Simulation summary

complex of one indium vacancy and 3 hydrogen atoms near the a-HfO2/a-In3GaZn2O8 interface, 3.2 Å into the amorphous In3GaZn2O8 from interface 1 | r2SCAN (remark: one site in one model; shallow levels aren't counted) | stable charge state across the a-In3GaZn2O8 band gap: 0.00 e